Computed values

(10-10)-oriented Au2NiSc3 surface (P-3m1, #164), t_film = 4.0 Å; r²SCAN; surface energy σ: 1.4 J/m^2
(100)-oriented AuCoBaP surface (P4/nmm, #129), t_film = 3.8 Å; SevenNet-l3i5 (machine-learned potential); surface energy σ: 0.5 J/m^2
(100)-oriented Al5AsSb4 surface (Imm2, #44), t_film = 6.4 Å; HSE06; surface energy σ: 0.7 J/m^2
(100)-oriented Mg3SSe2 surface (Immm, #71), t_film = 9.5 Å; PBEsol; surface energy σ: 0.9 J/m^2
(010)-oriented HgMg2S3 surface (Fdd2, #43), t_film = 12.1 Å; SCAN+rVV10 (remark: doubtful: it includes the strain energy of another functional's geometry); surface energy σ: 0.6 J/m^2
(11-20)-oriented GaSiO3 surface (P-31m, #162), t_film = 4.7 Å; PET-OMAD-S (machine-learned potential) (remark: doubtful: the cells may differ in a second way, such as a distortion that only some of them made, so their differences needn't come from the stated change); surface energy σ: 1.0 J/m^2
EuPtGe (P213), (001) surface, 6.5 Å film; MACE-MPA-0 (machine-learned potential); surface energy σ: 0.9 J/m^2
(11-20)-oriented BiCuSr surface (R3m, #160), t_film = 6.9 Å; r2SCAN+SOC (remark: doubtful: it includes the strain energy of another functional's geometry); surface energy σ: 0.7 J/m^2
(001)-oriented ullmannite-type IrSbS surface, t_film = 9.0 Å; r²SCAN; surface energy σ: 1.2 J/m^2
Rh2NiAl4 (R-3m), (10-11) surface, 14.1 Å film; HSE06 (remark: doubtful: it includes the strain energy of another functional's geometry); surface energy σ: 2.1 J/m^2
Be2Re (P63/mmc), (10-10) surface, 11.3 Å film; PET-OMat-S (machine-learned potential); surface energy σ: 3.5 J/m^2
(100)-oriented TlAgI2 surface (I4/mcm, #140), t_film = 12.3 Å; HSE06; surface energy σ: 0.1 J/m^2